First-principles data

- acac(ads) + CH₃CH₂OH(ads) → Hacac(ads) + CH₃CH₂O(ads) on Rh(111), Hacac: acetylacetone (enol), acac: acetylacetonate: harmonic transition-state theory on RPBE//rev-vdW-DF2 (remark: a lower minimum lies just before the saddle) log10 of the forward rate constant in s⁻¹ at 200 °C, per site at unit coverages 9.6, log10 of the forward rate constant in s⁻¹ at 300 °C, per site at unit coverages 10.0, log10 of the forward rate constant in s⁻¹ at 400 °C, per site at unit coverages 10.3
- reaction dmpd* → CH3C(CH2)CHC(CH2)CH2* + H* on Ru(10-15), dmpd: 2,4-dimethylpentadienyl: harmonic transition-state theory on r²SCAN+rVV10//rev-vdW-DF2 (remark: the same calculation in rev-vdW-DF2 missed its lab check on barriers) log10 of the rate constant of the forward reaction in s⁻¹ at 200 °C 5.9, log10 of the rate constant of the forward reaction in s⁻¹ at 300 °C 7.1, log10 of the rate constant of the forward reaction in s⁻¹ at 400 °C 8.0, log10 of the reverse rate constant in s⁻¹ at 300 °C, per site at unit coverages 4.3
- H-transfer step from adsorbed HCOO to the Ir(111) surface, HCOO* → CO₂* + H*: harmonic transition-state theory on rev-vdW-DF2 (remark: this method missed its lab check on barriers) log10 of the rate constant of the forward reaction in s⁻¹ at 200 °C 2.6, log10 of the rate constant of the forward reaction in s⁻¹ at 300 °C 4.5, log10 of the rate constant of the forward reaction in s⁻¹ at 400 °C 5.8, log10 of the reverse rate constant in s⁻¹ at 300 °C, per site at unit coverages 2.3
- the reaction Mo(CO)3* → Mo(CO)2* + CO* on Mo(321): harmonic transition-state theory on RPBE//rev-vdW-DF2 log10 of the rate constant of the forward reaction in s⁻¹ at 200 °C 9.3, log10 of the rate constant of the forward reaction in s⁻¹ at 300 °C 10.0, log10 of the rate constant of the forward reaction in s⁻¹ at 400 °C 10.5, log10 of the reverse rate constant in s⁻¹ at 300 °C, per site at unit coverages 6.9
- Ti(NH₂)I₄(a) → Ti(NH₂)I₃(a) + I(a) on TiN(100)-N/Ti: harmonic transition-state theory on RPBE//rev-vdW-DF2 log10 of the rate constant of the forward reaction in s⁻¹ at 200 °C 10.0, log10 of the rate constant of the forward reaction in s⁻¹ at 300 °C 10.5, log10 of the rate constant of the forward reaction in s⁻¹ at 400 °C 10.8, log10 of the reverse rate constant in s⁻¹ at 300 °C, per site at unit coverages 0.8
- reaction Ti(N(CH3)2)4* → Ti(N(CH3)2)3* + N(CH3)2* on Si-terminated C54-TiSi2(111): harmonic transition-state theory on RPBE//rev-vdW-DF2 (remark: the reactant is unbound in this method, so this means little) log10 of the rate constant of the forward reaction in s⁻¹ at 200 °C 10.3, log10 of the rate constant of the forward reaction in s⁻¹ at 300 °C 10.7, log10 of the rate constant of the forward reaction in s⁻¹ at 400 °C 11.1
- dissociation of adsorbed WBr₅ into WBr₄* and Br* on Si-terminated t-WSi₂(112) (tetragonal): harmonic transition-state theory on r²SCAN+rVV10//rev-vdW-DF2 (remark: the same calculation in rev-vdW-DF2 missed its lab check on barriers; the barrier may be too low, as DFT didn't follow the whole path) log10 of the rate constant of the forward reaction in s⁻¹ at 200 °C 11.8, log10 of the rate constant of the forward reaction in s⁻¹ at 300 °C 11.9, log10 of the rate constant of the forward reaction in s⁻¹ at 400 °C 12.1, log10 γ at 300 °C, γ = reaction probability per gas-surface collision 0.0
- reaction Al(C2H5)2(acac)* → Al(C2H5)(acac)* + C2H5* on Al/Sc-terminated Al3Sc(111), acac: acetylacetonate: harmonic transition-state theory on rev-vdW-DF2 (remark: this method missed its lab check on barriers) log10 of the rate constant of the forward reaction in s⁻¹ at 200 °C 1.8, log10 of the rate constant of the forward reaction in s⁻¹ at 300 °C 3.8, log10 of the rate constant of the forward reaction in s⁻¹ at 400 °C 5.2, log10 of the reverse rate constant in s⁻¹ at 300 °C, per site at unit coverages 1.9, log10 γ at 300 °C, γ = reaction probability per gas-surface collision -3.3
- SiBrI₂_ads → SiBrI_ads + I_ads on silicon-terminated TaSi₂(101̄2): harmonic transition-state theory on optB88-vdW//rev-vdW-DF2 (remark: the same calculation in rev-vdW-DF2 missed its lab check on barriers) log10 of the rate constant of the forward reaction in s⁻¹ at 200 °C 11.7, log10 of the rate constant of the forward reaction in s⁻¹ at 300 °C 11.8, log10 of the rate constant of the forward reaction in s⁻¹ at 400 °C 11.9